Computed values

MACE-MPA-0 (machine-learned potential) run on Ta4NbMoC3 (space group P3m1, no. 156) finished: formation energy = -0.53 eV per atom
DFT-PBEsol run on Sr3Cu2AgAs3 (space group R32, no. 155) finished: formation energy = -0.78 eV per atom